LaCeSi (I4/mmm) by r2SCAN => small-sphere absorption in water over the 400–700 nm range 17 μm²/μm³, small-sphere absorption in water over the 700–1350 nm range 5.2 μm²/μm³